Simulation summary

Task: estimate the RPBE on rescaled rev-vdW-DF2 geometries result for one Pt atom filling a single Rh vacancy 0.2 Å beneath the Al/Rh-terminated (110) facet of RhAl (remark: the same calculation in rev-vdW-DF2 missed its lab check on pure metals).
Answer: substitution energy (Pt taken from solid Pt, Rh returned to solid Rh) -0.44 eV and segregation energy (from the like site 4.3 Å deep, negative if this site is favored) -0.72 eV

Task: estimate the B3LYP-D4/C-PCM result for the second transition state in the aqueous cleavage of the Si-O bond of SiF-O at a corner of the cage Si4O6, whose other corners bear H (a cluster model of SiO2) by OH⁻ (3 further explicit waters, etchant at 1 mol/L, associative path; at this point: Si-O breaks).
Answer: Si-O distance (bond to the leaving group) 2.209 Å and magnitude of the imaginary frequency 168 cm-1

Q: What does ωB97M-V//ωB97X-D3(BJ) give for gaseous OAc⁻ (anion of: the neutral radical of the acetato ligand)?
A: The ground-state spin multiplicity is 1.

Task: estimate the r2SCAN-D4/SMD//B3LYP-D4 result for Si-O bond cleavage in Si(OCH3)2(CH2CH2CH3)-OCH3 by OH⁻ in aqueous solution (3 further explicit waters, etchant at 1 mol/L, associative path) (remark: this method missed its lab check).
Answer: Gibbs energy barrier at 25 °C (largest rise from the reactants or any minimum reached first) 78.0 kJ/mol and log10 of the Eyring rate per bond in s⁻¹ (25 °C, 1 mol/L of etchant) -0.9